pristine (100) facet of Cu, ordered monolayer of the phosphonic acid C6H7O3P (R-PO(OH)2 → RPO3H* + ½ H2, R = phenyl), 5.26 molecules per nm², 2 per cell by r²SCAN+rVV10 on rev-vdW-DF2 geometries (remark: not checked against measurements) -> work function of the uncoated surface 4.66 eV
pristine (110) facet of Mo, ordered monolayer of the thiol C2H6S (R-SH → RS* + ½ H2, R = ethyl), 3.58 molecules per nm², 1 per cell by optB88-vdW on rev-vdW-DF2 geometries (remark: not checked against measurements; noisy by about 0.05 eV) -> work function of the uncoated surface 4.86 eV
pristine (110) facet of W, ordered monolayer of the thiol C11H24S (R-SH → RS* + ½ H2, R = undecyl), 3.54 molecules per nm², 1 per cell by optB88-vdW on rev-vdW-DF2 geometries (remark: not checked against measurements; noisy by about 0.05 eV) -> work function of the uncoated surface 5.05 eV